Computed values

RuO₃(a) → RuO₂(a) + O(a) on the Ru(0001) surface with a preadsorbed carbon density of 3.9 atoms/nm² (supercell area of 1.02 nm²) was studied in optB88-vdW//rev-vdW-DF2 (remark: the same calculation in rev-vdW-DF2 missed its lab check on clean surfaces' barriers; the search may have missed a lower arrangement of the layer), where its transition-state energy relative to that on the clean surface, both referenced to the gas phase equals 0.78 eV.